Computed values

TiN(100) (clean surface), reaction [C7H5O2]* + MoCl5 → Cl* + [C7H5O2]MoCl4* at a full inhibitor layer of benzoic acid (bound by PhCOOH → C7H5O2* + ½ H2; 5.6 per nm²), 1.78 nm² slab cell, gas phase at 10 Pa by transition-state theory on optB88-vdW//r2SCAN+rVV10 (remark: not checked against measurements; each molecule is taken to wait as the bound ion; from a constrained structure, not a true saddle; its electronic state is in doubt; the adsorbed precursor is ionized, so this holds only at about one per cell; the final products' energy is unknown; with estimated vibrations) -> log10(net TOF / s⁻¹) at 250 °C, without competing reactions -83.9, log10(net TOF / s⁻¹) at 400 °C, without competing reactions -62.9, log10(net TOF / s⁻¹) at 550 °C, without competing reactions -51.4
amorphous HfO$_2$ with 6.7×10¹⁴ OH/cm², (cyclopentadienyl)tris(dimethylamido)hafnium adsorbed on a full inhibitor layer of benzotriazole (bound by benzotriazole + OH* → C6H4N3* + H2O; 4.2 per nm²), 1.19 nm² slab cell, gas phase at 10 Pa by transition-state theory on optB88-vdW//r2SCAN+rVV10 (remark: not checked against measurements; one patch of a glass that a learned potential made; with estimated vibrations) -> lg θ$_{eq}$ for molecular adsorption at 250 °C, with no reactions considered -4.7
methylated amorphous SiO2 (a model of SiOCH), with 2.8 Si-CH3 and 1.4 OH per nm², carrying the product of O-H* + Mo(NMe2)4 → O-Mo(NMe2)3* + HNMe2, reaction Mo(NMe2)3* + H2 → MoH(NMe2)2* + HNMe2, 1.45 nm² cell, gas at 10 Pa by transition-state theory on r2SCAN+rVV10 (remark: not checked against measurements; one patch of a glass that a learned potential made; the reference surface isn't in its lowest form; the reference surface relaxed to a lower form; the slab may have a lower form) -> log10 of the reaction probability per surface collision at 250 °C -12.5
W(110) (clean surface), reaction MoF6 → MoF6* (between the inhibitors) at a full inhibitor layer of ethanol (bound by EtOH → C2H5O* + ½ H2; 6.7 per nm²), cell footprint 1.48 nm² by rev-vdW-DF2//r2SCAN+rVV10 (remark: not checked against measurements) -> ΔE$_r$ for forming the adsorbed products from the non-interacting reactants -1.27 eV
bare Ru(0001), reaction CH3S* + H2O → MeSH + OH* at a full inhibitor layer of methanethiol (bound by MeSH → CH3S* + ½ H2; 6.3 per nm²), 1.57 nm² cell by r2SCAN+rVV10 -> d$_{TS}$(H–S) of the bond formed in the reaction 1.37 Å, d$_{TS}$(O–H) of the bond cleaved in the reaction 1.90 Å, S-Ru interatomic distance at the TS geometry (min. of 3 bonds broken in the reaction) 2.41 Å, longest of the 3 scissile S–Ru bond lengths in the TS geometry 3.42 Å, lower bound on the saddle-point imaginary frequency 175 1/cm, zero-point energy difference between the transition state and the separated reactants 0.02 eV
Cu(111) (clean surface), reaction [C4H7O2]* + Hf(NMe2)4 → NMe2* + [C4H7O2]Hf(NMe2)3* (Hf(NMe2)4 = tetrakis(dimethylamido)hafnium) at a full inhibitor layer of butanoic acid (bound by nPrCOOH → C4H7O2* + ½ H2; 6.1 per nm²), less one molecule per cell,, cell footprint 1.48 nm² by rev-vdW-DF2//r2SCAN+rVV10 (remark: not checked against measurements) -> apparent barrier (transition state vs. separated reactants) 2.30 eV, ΔE‡ (from the adsorbed state) 2.81 eV